Computed values

Crystal & Space group & System & Functional & Remark & Result \\
\hline
β-Si$_3$N$_4$(0001) with NH$_2$ and NH coverages of 6.0 and 6.0 nm⁻² & - & band of the symmetric N-H stretch of hydrogen-bonded NH2 bonded to Si (one mode per cell) at the reacting site after the step N-H* + Ru(EtCp)(dmpd) → N-Ru(EtCp)* + Hdmpd (dmpd = 2,4-dimethylpentadienyl), cell area 1.5 nm² & rev-vdW-DF2 & such values missed their lab check in r2SCAN+rVV10; the product may have lower forms & harmonic wavenumber 3306 cm-1 \\
alpha-quartz SiO2 & P3221 & Al on Si's site next to S on O's site, charge +3, C1 symmetry, local vibrational mode: the only one, mainly a stretch of O-S, in a phonon gap & PBEsol at r2SCAN's lattice & its lab check passed, but had no case like this; the structure may be metastable in r2SCAN & harmonic wavenumber 903 cm-1 \\
3C-SiC & F-43m & C on Si's site next to O on C's site, 3C polytype, charge +1, C3v symmetry, local vibrational mode: the highest of 2, mostly of atoms other than the defect's C and O, in a phonon gap & HSE06 at r2SCAN's lattice & its lab check passed, but had no case like this & harmonic wavenumber 727 cm-1 \\
bare Mo(110) surface & - & band of the rock of CH3 bonded to C (mixed with the skeletal bend at CH bonded to two C and N; the 7th highest in wavenumber of 8 such; one mode per cell) at the reacting site after the step SiH3(NiPr2) → SiH3* + NiPr2*, cell area 1.1 nm² & r2SCAN+rVV10 & such values missed their lab check in r2SCAN+rVV10; the product may have lower forms & harmonic wavenumber 416 cm-1; harmonic wavenumber with D in place of H 356 cm-1 \\